DFT results

Within r2SCAN+rVV10, MnSbSe2I [No. 12] (at T = 300 K) is found to have a κL ∥ a (within one 100 nm grain) of 0.65 W/(m·K), a phonon thermal conductivity in the b direction inside one 100 nm grain of 1.4 W/(m·K) and a lattice contribution to the thermal conductivity along c within one grain of size 100 nm of 0.63 W/(m·K).